Calculated properties

chalcopyrite CuGaTe2 (I-42d), Mn substituting for Cu, 1 in 8 by DFT-r2SCAN → net spin moment of the cell 4.074 μB, largest spin moment on one atom 4.241 μB
CaCuF5 (C2/c), Y atom occupying a Ca lattice site, 1 in every 4 substituted by r²SCAN+D3(BJ)-ATM (remark: not the ground state) → net spin moment of the cell 7 μB, largest spin moment on one atom 1.186 μB